DFT results

When ordered ZnS0.5Se0.5 in P-4m2 (+1.5% equibiaxial strain in (110)) is calculated with PBE (remark: without LO-TO splitting), the highest Γ-point phonon frequency is 265 cm^-1.